## Ga4CO4 (I-4), +1.5% uniaxial strain along [110]
DFT-r2SCAN results
wavenumber of the lowest-lying optical phonon at the Brillouin zone centre (negative if imaginary): 158.0 1/cm
ε∞ (isotropic average): 4.095
directionally averaged long-wavelength refractive index: 2.024

## trigonal MgBe₅S₂Te₄ (P3m1), +3% axial strain in the [0001] direction
DFT-PBEsol results
strain energy per atom: 7.252 meV/atom
uniaxial stress σ (positive in tension): 3.684 GPa

## tetragonal Cr₂NiPtN (P4/mmm)
DFT-r2SCAN results
calculated energy gap: 0.00 eV

## tetragonal ordered Mg₀.₈Zn₀.₂O (I4/m), +1.5% biaxial strain parallel to (100), zero out-of-plane strain
DFT-HSE06 results
calculated energy gap: 4.98 eV